Pt4Ta(110) surface (I4/m), slab thickness = 13.3 Å
functional: HSE06
near-Fermi-level density of states (DOS, window half-width ≈ 0.2 eV): 0.676 states/eV per atom

Sr4Hf2Ti2O11 (Pm)
functional: PBEsol
average volume per atom: 13 Å3/atom

CGe4 (P-1), In substituting for Ge (site 4 of 4), 1 out of 24
functional: HSE06
near-Fermi-level density of states (DOS, window half-width ≈ 0.4 eV): 0.057 states/eV per atom

Ag5Se (P-62m), neutral Ag vacancy (next to 10 Ag and 2 Se), calculated in a cell of 36 atoms
functional: r2SCAN
mean outward displacement of first-shell atoms from the defect site: -0.038 Å
maximum host-atom displacement Δr_max: 0.128 Å